{"formula": "KAgBiCl5", "sg": "C2/c", "xc": "r2SCAN+rVV10", "zz component of the Bi electric-field-gradient tensor in its principal axis system [×10²¹ V/m²]": 16.6, "EFG asymmetry (Bi)": 0.57, "abs(CQ) for Bi [MHz]": 169, "highest Bi NQR frequency [MHz]": 27.4}
{"formula": "Cu1 Na3 Se4 Sn1", "sg": "P2_1/c", "xc": "r2SCAN+rVV10", "zz component of the Cu electric-field-gradient tensor in its principal axis system [×10²¹ V/m²]": 1.87, "EFG asymmetry (Cu)": 0.37, "abs(CQ) for Cu [MHz]": 9.97, "highest Cu NQR frequency [MHz]": 5.10, "zz component of the Sn electric-field-gradient tensor in its principal axis system [×10²¹ V/m²]": 2.43, "EFG asymmetry (Sn)": 0.59}
{"formula": "YCuAl2", "sg": "R-3m", "xc": "r²SCAN", "zz component of the Al electric-field-gradient tensor in its principal axis system [×10²¹ V/m²]": 0.94, "EFG asymmetry (Al)": 0.78, "abs(CQ) for Al [MHz]": 3.35, "highest Al NQR frequency [MHz]": 0.918}
{"formula": "C1 Mg1 N2", "sg": "P6_3/mmc", "xc": "r²SCAN", "zz component of the N electric-field-gradient tensor in its principal axis system [×10²¹ V/m²]": 1.98, "EFG asymmetry (N)": 0.00, "abs(CQ) for N [MHz]": 0.977, "highest N NQR frequency [MHz]": 0.733}
{"formula": "Ge1 In2 La5", "sg": "Pbam", "xc": "r²SCAN", "zz component of the In electric-field-gradient tensor in its principal axis system [×10²¹ V/m²]": 5.96, "EFG asymmetry (In)": 0.51, "abs(CQ) for In [MHz]": 111, "highest In NQR frequency [MHz]": 18.1, "zz component of the Ge electric-field-gradient tensor in its principal axis system [×10²¹ V/m²]": 5.85, "EFG asymmetry (Ge)": 0.61}
{"formula": "Ag4 Al2 Ca1", "sg": "I4/mmm", "xc": "r²SCAN", "zz component of the Al electric-field-gradient tensor in its principal axis system [×10²¹ V/m²]": -0.46, "EFG asymmetry (Al)": 0.00, "abs(CQ) for Al [MHz]": 1.65, "highest Al NQR frequency [MHz]": 0.494}
{"formula": "Na2 O3 Rh1", "sg": "C2/m", "xc": "r²SCAN", "zz component of the Rh electric-field-gradient tensor in its principal axis system [×10²¹ V/m²]": -6.96, "EFG asymmetry (Rh)": 0.04}
{"formula": "Fr1 Nb1 O8 P2", "sg": "C2/m", "xc": "r²SCAN", "zz component of the Fr electric-field-gradient tensor in its principal axis system [×10²¹ V/m²]": 8.72, "EFG asymmetry (Fr)": 0.33, "zz component of the Nb electric-field-gradient tensor in its principal axis system [×10²¹ V/m²]": 2.78, "EFG asymmetry (Nb)": 0.67, "abs(CQ) for Nb [MHz]": 21.5, "highest Nb NQR frequency [MHz]": 3.45}
{"formula": "As2 Ba1 Na3", "sg": "Immm", "xc": "r2SCAN+rVV10", "zz component of the Ba electric-field-gradient tensor in its principal axis system [×10²¹ V/m²]": 13.5, "EFG asymmetry (Ba)": 0.45, "abs(CQ) for Ba [MHz]": 76.9, "highest Ba NQR frequency [MHz]": 39.7}
{"formula": "CaYPt4Si4", "sg": "P4mm", "xc": "r²SCAN", "zz component of the Ca electric-field-gradient tensor in its principal axis system [×10²¹ V/m²]": 0.95, "EFG asymmetry (Ca)": 0.00, "abs(CQ) for Ca [MHz]": 0.936, "highest Ca NQR frequency [MHz]": 0.201, "zz component of the Y electric-field-gradient tensor in its principal axis system [×10²¹ V/m²]": 3.17, "EFG asymmetry (Y)": 0.00}
{"formula": "Ce1 Co1 Os1", "sg": "Imma", "xc": "r²SCAN", "zz component of the Co electric-field-gradient tensor in its principal axis system [×10²¹ V/m²]": -4.17, "EFG asymmetry (Co)": 0.55, "abs(CQ) for Co [MHz]": 42.3, "highest Co NQR frequency [MHz]": 8.78}
{"formula": "Fe1 Rb3 S3", "sg": "Cmce", "xc": "r2SCAN+rVV10", "zz component of the Fe electric-field-gradient tensor in its principal axis system [×10²¹ V/m²]": 4.05, "EFG asymmetry (Fe)": 0.53}
{"formula": "Cr1 Ge2 S14 Y6", "sg": "P1", "xc": "r²SCAN", "zz component of the Cr electric-field-gradient tensor in its principal axis system [×10²¹ V/m²]": -6.13, "EFG asymmetry (Cr)": 0.16, "abs(CQ) for Cr [MHz]": 22.2, "highest Cr NQR frequency [MHz]": 11.2}
{"formula": "Fe4 Ir15 V1", "sg": "P4/mmm", "xc": "r²SCAN", "zz component of the V electric-field-gradient tensor in its principal axis system [×10²¹ V/m²]": -0.27, "EFG asymmetry (V)": 0.82, "abs(CQ) for V [MHz]": 0.341, "highest V NQR frequency [MHz]": 0.068}
{"formula": "Br3 Li6 N1", "sg": "P2_1/c", "xc": "r²SCAN", "zz component of the N electric-field-gradient tensor in its principal axis system [×10²¹ V/m²]": -0.86, "EFG asymmetry (N)": 0.70, "abs(CQ) for N [MHz]": 0.424, "highest N NQR frequency [MHz]": 0.392}
{"formula": "La2 Pd1 Pt3 Si4", "sg": "P-4m2", "xc": "r²SCAN", "zz component of the La electric-field-gradient tensor in its principal axis system [×10²¹ V/m²]": 4.15, "EFG asymmetry (La)": 0.39, "abs(CQ) for La [MHz]": 20.7, "highest La NQR frequency [MHz]": 4.36, "zz component of the Pd electric-field-gradient tensor in its principal axis system [×10²¹ V/m²]": 2.74, "EFG asymmetry (Pd)": 0.00}
{"formula": "As1 C1 Hf1 V1", "sg": "P6_3mc", "xc": "r²SCAN", "zz component of the Hf electric-field-gradient tensor in its principal axis system [×10²¹ V/m²]": 6.04, "EFG asymmetry (Hf)": 0.00, "abs(CQ) for Hf [MHz]": 492, "highest Hf NQR frequency [MHz]": 105, "zz component of the V electric-field-gradient tensor in its principal axis system [×10²¹ V/m²]": -1.71, "EFG asymmetry (V)": 0.00}
{"formula": "Au1 Br1 Cs1 Rb1", "sg": "R3m", "xc": "r2SCAN+rVV10", "zz component of the Cs electric-field-gradient tensor in its principal axis system [×10²¹ V/m²]": -2.35, "EFG asymmetry (Cs)": 0.00, "abs(CQ) for Cs [MHz]": 0.195, "highest Cs NQR frequency [MHz]": 0.042, "zz component of the Rb electric-field-gradient tensor in its principal axis system [×10²¹ V/m²]": 0.56, "EFG asymmetry (Rb)": 0.00}
{"formula": "Cr1 O6 Sb1 Sn1", "sg": "P4_2nm", "xc": "r2SCAN+U", "zz component of the Cr electric-field-gradient tensor in its principal axis system [×10²¹ V/m²]": 1.29, "EFG asymmetry (Cr)": 0.38, "abs(CQ) for Cr [MHz]": 4.70, "highest Cr NQR frequency [MHz]": 2.41, "zz component of the Sn electric-field-gradient tensor in its principal axis system [×10²¹ V/m²]": 5.31, "EFG asymmetry (Sn)": 0.79}
{"formula": "ilmenite-type CaSnO3", "xc": "r²SCAN", "zz component of the O electric-field-gradient tensor in its principal axis system [×10²¹ V/m²]": -5.70, "EFG asymmetry (O)": 1, "abs(CQ) for O [MHz]": 3.53, "highest O NQR frequency [MHz]": 0.934}
{"formula": "S8 Sr3 V2", "sg": "R-3m", "xc": "r²SCAN", "zz component of the V electric-field-gradient tensor in its principal axis system [×10²¹ V/m²]": -1.74, "EFG asymmetry (V)": 0.00, "abs(CQ) for V [MHz]": 2.19, "highest V NQR frequency [MHz]": 0.470}
{"formula": "Bi1 H1 I3 K1 O10", "sg": "P-1", "xc": "r²SCAN", "zz component of the K electric-field-gradient tensor in its principal axis system [×10²¹ V/m²]": -1.55, "EFG asymmetry (K)": 0.51, "abs(CQ) for K [MHz]": 2.27, "highest K NQR frequency [MHz]": 1.18, "zz component of the Bi electric-field-gradient tensor in its principal axis system [×10²¹ V/m²]": -47.9, "EFG asymmetry (Bi)": 0.06}
{"formula": "Mg1 Mn4 S8", "sg": "R-3m", "xc": "r²SCAN", "zz component of the Mg electric-field-gradient tensor in its principal axis system [×10²¹ V/m²]": -0.56, "EFG asymmetry (Mg)": 0.00, "abs(CQ) for Mg [MHz]": 2.72, "highest Mg NQR frequency [MHz]": 0.815}
{"formula": "Cl7 S1 Ta3", "sg": "Cm", "xc": "r2SCAN+rVV10", "zz component of the S electric-field-gradient tensor in its principal axis system [×10²¹ V/m²]": -1.13, "EFG asymmetry (S)": 0.03, "abs(CQ) for S [MHz]": 1.89, "highest S NQR frequency [MHz]": 0.947}